Calculated properties

DD-PBE0 gives interstitial H in amorphous In-Ga oxide (In:Ga = 1:1) (remark: a learned potential made the glass; not checked against measurements; some of its traps are shallow in r2SCAN, and may ionise in a larger cell) a spread (σ) between samples of the ε(+1/-1) level, each charge at its own most stable site of 0.21 eV.